Calculations on the etch step (*Ge)(*GeH)2GeH + HF(g) + H2O(g) → (*Ge)(*GeH)GeHF + *GeH2 + H2O(g) (HF breaking the Ge-Ge chain bond, with H2O as the proton's relay) on H-terminated Ge(110) (one H per surface Ge atom) (cell area 1.36 nm²) with r2SCAN+rVV10 yield a r(Ge–F) (newly formed bond, product) of 1.78 Å and a r(Ge–H) (newly formed bond, product) of 1.53 Å.
With LDA on r2SCAN+rVV10 geometries, we obtain for a free-standing (010) slab of antipolar orthorhombic (Pbca) HfO2 with 6 cation layers (hkl in the 10.0 × 5.2 × 5.0 Å cell setting, 5 H2O/50 Å² adsorbed on each face) (remark: not checked against measurements; some molecules are loosely bound and turn easily; sensitive to the arrangement of H) a magnitude of the vacuum-level step across the film of 0.00 eV.
With r2SCAN on HSE06 geometries, we obtain for a N–N defect pair (N_O–N_O) in alpha-quartz SiO2 (P3_221) (charge -1, spin 1/2, about C1 symmetry, nucleus: Si with 3 O at 1.63 Å and 1 N at 1.67 Å, 1.67 Å from the atom with the most spin) (remark: HSE06, which gave the structure, may spread the hole too far) a local spin population from Voronoi analysis of 0.012 electrons.
Calculations on β-Ga2O3 (C2/m) with 8.33% Ce occupancy of the Ga sublattice (N_Ce = 3.2×10²¹ cm⁻³) (charge-neutral periodic doping, site bonded to 6 oxygen atoms, cell fixed to the undoped r2SCAN lattice, no spin-orbit interaction) with TASK on r2SCAN geometries (remark: not checked against measurements; dopant states pin the Fermi level, so the carrier count is an estimate) yield a magnetic moment per dopant atom of 0.90 μ_B, a magnetic moment of the cerium atom of 0.85 μ_B and a magnetization on the sites adjacent to Ce of -0.04 μ_B.
With DFT (r2SCAN), we obtain for wurtzite Al0.67Sc0.33N with Zn on 18.8% of the cation sites and compensating vacancies on 6.25% of the N sites (stress-free, one quasi-random Al23Sc16Zn9N45 cell) a basal-plane static dielectric constant at fixed strain of 9.67 and a static relative permittivity εr along c at constant strain of 14.65.
Calculations on one Cu atom on free-standing pristine monolayer 1H-WSe2, at 4% biaxial tension with rev-vdW-DF2 on r2SCAN+rVV10 geometries (remark: not checked against measurements) yield a through-sheet diffusion barrier from where the atom lands of 1.03 eV.
Calculations on Si dangling bond back-bonded to two Si and one O near the interface of the HfO2/SiO2/Si(001) stack (0.6 Å into the Si from interface 1, the upper (001) face of Si against SiO2, total charge 0, reaction: Si-H + H2O → Si-OH + H2) with HISS + transition-state theory with a kT/h prefactor (remark: one path at one site in one model; the molecule starts bonded to another atom; not checked against measurements) yield a lg(kf/s⁻¹), ZPE-corrected, at 125 °C of -32.8 and a lg(kf/s⁻¹), ZPE-corrected, at 400 °C of -13.9.
Calculations on the aqueous cleavage of the Si-O bond of Si(CH3)2(OSi(CH3)3)-OSi(CH3)3 by acid hydrolysis with H3O⁺ (direct mechanism with no adduct intermediate, 3 additional explicit waters, etchant concentration 1 mol/L) with LC-ωPBE-D3(BJ)/SMD//B3LYP-D4 (remark: this method missed its lab check; the vibrations don't confirm a saddle; probably too high, as the hydronium must stay beside the bond) yield a Gibbs free energy barrier at 25 °C (largest rise from the reactants or any preceding minimum) of 91.2 kJ/mol and a log10 of the per-bond transition state theory rate in s⁻¹ at 25 °C in 1 M etchant of -3.2.
With r2SCAN on r2SCAN+rVV10 geometries, we obtain for the reaction Si-H + H2O → Si-OH + H2 of one molecule with one Si-H bond in hydrogenated amorphous silicon carbon nitride (SiCN:H) with 21 at.% H (model composition Si46N32C26H28) (one typical bond, r(Si–H) = 1.48 Å, CN(attacked Si) = 1 H + 1 N + 2 C, CN(leaving H) = 1 Si) (remark: barely checked against measurements; the glass is a bond-switching model; this glass's gap and easiest reactions may be those of defects; probably about 0.2 eV too low, to judge by coupled cluster on molecules) a reaction barrier measured from the free molecule and the empty glass of 1.45 eV and an activation energy relative to the molecule's lowest-energy state next to the bond of 1.75 eV.
With DFT (LDA), we obtain for perovskite SrTiO3:Al,F (1 Al_Ti + 1 F_O per 4 f.u.) (minimum-energy configuration among those sampled, fully optimized, P4 symmetry, a ≤ b ≤ c in pseudocubic notation) (remark: the same calculation in PBEsol on the r2SCAN+rVV10 structure missed its lab check) a high-frequency dielectric constant along a of 5.35, an ε∞ along b of 5.35 and a high-frequency dielectric constant along c of 5.13.
With PBEsol ΔSCF on r2SCAN+rVV10 geometries, we obtain for an O atom (bonded to 2 Si of the surface) of reacted MoO2Cl2 (split into Cl2MoO (on N) and O (on Si)) on Si(100)-(2×1), with one NH2 and one H on each dimer, and every NH2 on the same side of the row (coverage 0.85 per nm²) (remark: not checked against measurements; other products may be lower) an O 1s CLS vs. Mo-bonded O in gas-phase MoO2Cl2 of -2.86 eV.
Calculations on the gas-phase dissociative electron attachment e⁻ + GeH(NH2)3 → Ge(NH2)3⁻ + H with ωB97M-V//ωB97X-D3(BJ) (remark: not checked against measurements) yield a 0 K thermochemical limit for the reaction of 1.88 eV.